At the DFT (r2SCAN) level, SiO2 (P3121) (α-quartz structure, in tension along [10-10], other stresses relaxed) shows a strain energy (at 27.5% tensile strain) of 344.2 meV/atom, a strain energy (at 30% tensile strain) of 418.1 meV/atom, a strain energy (at 32.5% tensile strain) of 498.5 meV/atom, a strain energy (at 35% tensile strain) of 584.7 meV/atom, a strain energy (at 37.5% tensile strain) of 676.3 meV/atom and a strain energy (at 40% tensile strain) of 772.7 meV/atom. According to DFT (r2SCAN), AlRu (Pm-3m) (pure shear stress on the (110) plane in the [001] direction) (remark: run without spin, though a magnetic state lies lower at the highest stress) has a strain energy (at 1.4% shear strain) of 1.1 meV/atom, a strain energy (at 3.5% shear strain) of 6.7 meV/atom, a strain energy (at 7% shear strain) of 26.6 meV/atom, a strain energy (at 10.5% shear strain) of 58.2 meV/atom, a strain energy (at 14% shear strain) of 99.5 meV/atom and a strain energy (at 17.5% shear strain) of 147.6 meV/atom. According to DFT (r2SCAN), Ge (Fd-3m) (pure shear stress on the (110) plane in the [001] direction) has a strain energy (at 21% shear strain) of 194.7 meV/atom, a strain energy (at 24.5% shear strain) of 257.5 meV/atom, a strain energy (at 28% shear strain) of 324.4 meV/atom and a strain energy (at 31.5% shear strain) of 391.1 meV/atom. According to DFT (r2SCAN), Si3N4 (P63/m) (β-Si3N4-type structure, in compression along [2-1-10], other stresses relaxed) (remark: the structure may change to another form before the highest stress) has a strain energy (at 14.5% compressive strain) of 215.2 meV/atom, a strain energy (at 14.8% compressive strain) of 221.6 meV/atom, a strain energy (at 15% compressive strain) of 228.4 meV/atom, a strain energy (at 15.2% compressive strain) of 235.0 meV/atom, a strain energy (at 15.5% compressive strain) of 241.8 meV/atom and a strain energy (at 15.8% compressive strain) of 248.8 meV/atom. According to DFT (r2SCAN), Ir (Fm-3m) ((100) equi-biaxial tensile straining with free Poisson relaxation perpendicular to the plane) has a strain energy (at 0.8% biaxial strain) of 3.8 meV/atom, a strain energy (at 2% biaxial strain) of 23.0 meV/atom, a strain energy (at 4% biaxial strain) of 86.1 meV/atom and a strain energy (at 6% biaxial strain) of 180.6 meV/atom. At the DFT (r2SCAN) level, WSi2 (I4/mmm) (C11b-type, uniaxial deformation normal to the (001) plane, zero transverse strain) (remark: past the first instability in r2SCAN) shows a strain energy (at 12% tensile strain) of 239.3 meV/atom, a strain energy (at 15% tensile strain) of 336.8 meV/atom, a strain energy (at 18% tensile strain) of 436.2 meV/atom and a strain energy (at 21% tensile strain) of 533.1 meV/atom. According to DFT (r2SCAN), Al (Fm-3m) (in shear on (111) along [-1-12], other stresses relaxed) has a strain energy (at 1.4% shear strain) of 0.4 meV/atom, a strain energy (at 3.5% shear strain) of 2.5 meV/atom, a strain energy (at 7% shear strain) of 10.2 meV/atom, a strain energy (at 10.5% shear strain) of 23.1 meV/atom and a strain energy (at 14% shear strain) of 40.9 meV/atom. According to DFT (r2SCAN), SiC (P63mc) (4H polytype, in compression along [2-1-10], other stresses relaxed) (remark: past the first instability in r2SCAN) has a strain energy (at 18% compressive strain) of 748.9 meV/atom, a strain energy (at 20% compressive strain) of 950.0 meV/atom, a strain energy (at 21% compressive strain) of 1053.3 meV/atom and a strain energy (at 22% compressive strain) of 1150.8 meV/atom. At the DFT (r2SCAN) level, TaN (P-6m2) (WC-type phase, stretched in the [0001] direction under uniaxial stress conditions) shows a strain energy (at 1% tensile strain) of 2.6 meV/atom, a strain energy (at 2.5% tensile strain) of 16.2 meV/atom, a strain energy (at 5% tensile strain) of 62.3 meV/atom, a strain energy (at 7.5% tensile strain) of 134.8 meV/atom, a strain energy (at 10% tensile strain) of 230.7 meV/atom and a strain energy (at 12.5% tensile strain) of 347.0 meV/atom. At the DFT (r2SCAN) level, GaAs (F-43m) (compressive loading in the [111] direction, uniaxial stress state) (remark: past the first instability in r2SCAN) shows a strain energy (at 20% compressive strain) of 424.8 meV/atom, a strain energy (at 22% compressive strain) of 504.4 meV/atom and a strain energy (at 24% compressive strain) of 580.0 meV/atom. According to DFT (r2SCAN), Ga2O3 (C2/m) (β-gallia-type structure, axes b < c < a, β = 104°, in shear on (100) along [010], other stresses relaxed) has a strain energy (at 1.4% shear strain) of 0.7 meV/atom, a strain energy (at 3.5% shear strain) of 4.2 meV/atom, a strain energy (at 7% shear strain) of 16.6 meV/atom, a strain energy (at 10.5% shear strain) of 37.2 meV/atom, a strain energy (at 12.2% shear strain) of 50.2 meV/atom and a strain energy (at 14% shear strain) of 65.2 meV/atom. At the DFT (r2SCAN) level, Au (Fm-3m) ([100] tensile deformation with full transverse and shear relaxation) (remark: past the first instability in r2SCAN) shows a strain energy (at 25% tensile strain) of 155.2 meV/atom, a strain energy (at 27.5% tensile strain) of 184.6 meV/atom, a strain energy (at 30% tensile strain) of 214.7 meV/atom, a strain energy (at 32.5% tensile strain) of 245.0 meV/atom, a strain energy (at 35% tensile strain) of 274.9 meV/atom and a strain energy (at 37.5% tensile strain) of 304.0 meV/atom. According to DFT (r2SCAN), GaN (P63mc) (hexagonal wurtzite, tensile loading parallel to [2-1-13], cell otherwise free to deform) has a strain energy (at 15% tensile strain) of 189.3 meV/atom, a strain energy (at 17.5% tensile strain) of 247.0 meV/atom, a strain energy (at 20% tensile strain) of 307.7 meV/atom, a strain energy (at 21.2% tensile strain) of 338.1 meV/atom and a strain energy (at 22.5% tensile strain) of 365.1 meV/atom. At the DFT (r2SCAN) level, Mo (Im-3m) (under uniaxial strain perpendicular to (111), in-plane lattice parameters fixed) (remark: past the first instability in r2SCAN) shows a strain energy (at 33% tensile strain) of 1049.2 meV/atom, a strain energy (at 36% tensile strain) of 1182.5 meV/atom, a strain energy (at 39% tensile strain) of 1314.8 meV/atom, a strain energy (at 42% tensile strain) of 1446.6 meV/atom, a strain energy (at 45% tensile strain) of 1577.9 meV/atom and a strain energy (at 48% tensile strain) of 1708.8 meV/atom. According to DFT (r2SCAN), TaLiO3 (R3c) (LiNbO3-type structure, in hydrostatic tension) has a strain energy (at 0.8% mean linear strain) of 2.0 meV/atom, a strain energy (at 2% mean linear strain) of 13.2 meV/atom, a strain energy (at 4% mean linear strain) of 48.5 meV/atom, a strain energy (at 4.5% mean linear strain) of 59.4 meV/atom, a strain energy (at 5% mean linear strain) of 70.8 meV/atom and a strain energy (at 5.4% mean linear strain) of 79.5 meV/atom. According to DFT (r2SCAN), TiN (Fm-3m) ((111) equi-biaxial tensile straining with free Poisson relaxation perpendicular to the plane) has a strain energy (at 0.8% biaxial strain) of 2.3 meV/atom, a strain energy (at 2% biaxial strain) of 13.9 meV/atom, a strain energy (at 4% biaxial strain) of 52.9 meV/atom, a strain energy (at 6% biaxial strain) of 114.0 meV/atom and a strain energy (at 8% biaxial strain) of 195.2 meV/atom. At the DFT (r2SCAN) level, Ti (P63/mmc) (in shear on (10-10) along [-12-10], other stresses relaxed) (remark: in r2SCAN the structure is unstable, or nearly so, even before it's strained) shows a strain energy (at 1.4% shear strain) of 0.6 meV/atom, a strain energy (at 3.5% shear strain) of 3.4 meV/atom, a strain energy (at 7% shear strain) of 13.0 meV/atom, a strain energy (at 8.8% shear strain) of 19.8 meV/atom, a strain energy (at 10.5% shear strain) of 27.2 meV/atom and a strain energy (at 11.4% shear strain) of 30.9 meV/atom. According to DFT (r2SCAN), AlN (P63mc) (wurtzite structure, in tension along [0001], other stresses relaxed) has a strain energy (at 1% tensile strain) of 1.1 meV/atom, a strain energy (at 2.5% tensile strain) of 7.1 meV/atom, a strain energy (at 5% tensile strain) of 28.8 meV/atom, a strain energy (at 7.5% tensile strain) of 64.5 meV/atom, a strain energy (at 10% tensile strain) of 112.9 meV/atom and a strain energy (at 12.5% tensile strain) of 171.6 meV/atom. At the DFT (r2SCAN) level, AlTi (P4/mmm) (L10 structure, in tension along [001], other stresses relaxed) (remark: past the first instability in r2SCAN) shows a strain energy (at 35% tensile strain) of 612.0 meV/atom, a strain energy (at 37.5% tensile strain) of 681.6 meV/atom, a strain energy (at 40% tensile strain) of 750.9 meV/atom, a strain energy (at 42.5% tensile strain) of 819.5 meV/atom and a strain energy (at 45% tensile strain) of 886.7 meV/atom. According to DFT (r2SCAN), ZnO (P63mc) (WZ, (11-22)[-1-123] shear loading, other σij = 0) has a strain energy (at 1.4% shear strain) of 0.4 meV/atom, a strain energy (at 3.5% shear strain) of 2.1 meV/atom, a strain energy (at 7% shear strain) of 8.5 meV/atom, a strain energy (at 10.5% shear strain) of 18.9 meV/atom, a strain energy (at 14% shear strain) of 32.8 meV/atom and a strain energy (at 17.5% shear strain) of 50.0 meV/atom. According to DFT (r2SCAN), Si (Fd-3m) ([110] tensile deformation with full transverse and shear relaxation) has a strain energy (at 1% tensile strain) of 1.1 meV/atom, a strain energy (at 2.5% tensile strain) of 6.6 meV/atom, a strain energy (at 5% tensile strain) of 25.3 meV/atom, a strain energy (at 7.5% tensile strain) of 54.4 meV/atom, a strain energy (at 10% tensile strain) of 92.2 meV/atom and a strain energy (at 12.5% tensile strain) of 136.9 meV/atom. According to DFT (r2SCAN), AlAs (F-43m) (pure shear stress on the (111) plane in the [1-10] direction) has a strain energy (at 1.4% shear strain) of 0.5 meV/atom, a strain energy (at 3.5% shear strain) of 3.2 meV/atom, a strain energy (at 7% shear strain) of 12.6 meV/atom, a strain energy (at 10.5% shear strain) of 28.0 meV/atom, a strain energy (at 14% shear strain) of 48.9 meV/atom and a strain energy (at 17.5% shear strain) of 74.8 meV/atom. According to DFT (r2SCAN), CeO2 (Fm-3m) (cubic fluorite phase, [111] tensile loading, zero lateral and shear stresses) has a strain energy (at 15% tensile strain) of 91.2 meV/atom, a strain energy (at 17.5% tensile strain) of 113.4 meV/atom and a strain energy (at 20% tensile strain) of 135.0 meV/atom. At the DFT (r2SCAN) level, Al2Pt (Fm-3m) (cubic fluorite phase, [100] tensile loading, zero lateral and shear stresses) (remark: past the first instability in r2SCAN) shows a strain energy (at 40% tensile strain) of 614.0 meV/atom, a strain energy (at 42.5% tensile strain) of 688.8 meV/atom, a strain energy (at 45% tensile strain) of 765.7 meV/atom, a strain energy (at 47.5% tensile strain) of 844.2 meV/atom, a strain energy (at 50% tensile strain) of 923.6 meV/atom and a strain energy (at 52.5% tensile strain) of 1003.6 meV/atom. According to DFT (r2SCAN), Ta (Im-3m) ([110] tensile deformation with full transverse and shear relaxation) (remark: past the first instability in r2SCAN) has a strain energy (at 25% tensile strain) of 465.6 meV/atom, a strain energy (at 27.5% tensile strain) of 548.8 meV/atom, a strain energy (at 30% tensile strain) of 634.7 meV/atom, a strain energy (at 32.5% tensile strain) of 722.2 meV/atom, a strain energy (at 35% tensile strain) of 810.3 meV/atom and a strain energy (at 37.5% tensile strain) of 897.9 meV/atom. At the DFT (r2SCAN) level, HfO2 (P21/c) (baddeleyite phase, a < b < c, β = 100°, under hydrostatic tensile stress) (remark: past the peak, where the crystal may have given way) shows a strain energy (at 3.2% mean linear strain) of 64.2 meV/atom. At the DFT (r2SCAN) level, Pd (Fm-3m) (pure shear stress on the (111) plane in the [1-10] direction) (remark: a lower, probably false magnetic state was set aside) shows a strain energy (at 14% shear strain) of 15.8 meV/atom, a strain energy (at 15.8% shear strain) of 19.2 meV/atom, a strain energy (at 16.6% shear strain) of 21.1 meV/atom, a strain energy (at 17.5% shear strain) of 22.9 meV/atom, a strain energy (at 19.2% shear strain) of 26.7 meV/atom and a strain energy (at 21% shear strain) of 30.0 meV/atom. At the DFT (r2SCAN) level, Cu (Fm-3m) (in shear on (110) along [001], other stresses relaxed) (remark: past the first instability in r2SCAN) shows a strain energy (at 21% shear strain) of 126.1 meV/atom, a strain energy (at 24.5% shear strain) of 162.5 meV/atom, a strain energy (at 26.4% shear strain) of 181.5 meV/atom, a strain energy (at 28% shear strain) of 197.2 meV/atom, a strain energy (at 29.8% shear strain) of 212.9 meV/atom and a strain energy (at 31.5% shear strain) of 227.6 meV/atom. According to DFT (r2SCAN), TiBaO3 (P4mm) (tetragonal perovskite structure, in tension along [001], other stresses relaxed) (remark: in r2SCAN the structure is unstable, or nearly so, even before it's strained; the structure may change to another form before the highest stress) has a strain energy (at 55% tensile strain) of 322.6 meV/atom and a strain energy (at 57.5% tensile strain) of 355.6 meV/atom. At the DFT (r2SCAN) level, C (Fd-3m) (compressive loading in the [111] direction, uniaxial stress state) shows a strain energy (at 24% compressive strain) of 1943.4 meV/atom, a strain energy (at 26% compressive strain) of 2345.2 meV/atom, a strain energy (at 27.2% compressive strain) of 2596.5 meV/atom, a strain energy (at 27.7% compressive strain) of 2704.4 meV/atom, a strain energy (at 28% compressive strain) of 2779.6 meV/atom and a strain energy (at 28.5% compressive strain) of 2890.2 meV/atom. According to DFT (r2SCAN), Ru (P63/mmc) (in shear on (10-10) along [-12-10], other stresses relaxed) (remark: past the first instability in r2SCAN) has a strain energy (at 14% shear strain) of 151.0 meV/atom, a strain energy (at 17.5% shear strain) of 219.6 meV/atom, a strain energy (at 19.2% shear strain) of 253.9 meV/atom and a strain energy (at 21% shear strain) of 286.5 meV/atom. According to DFT (r2SCAN), MoSi2 (I4/mmm) (C11b structure, in compression along [100], other stresses relaxed) has a strain energy (at 0.8% compressive strain) of 1.1 meV/atom, a strain energy (at 2% compressive strain) of 6.6 meV/atom, a strain energy (at 4% compressive strain) of 26.9 meV/atom, a strain energy (at 6% compressive strain) of 62.1 meV/atom, a strain energy (at 8% compressive strain) of 113.0 meV/atom and a strain energy (at 10% compressive strain) of 179.9 meV/atom.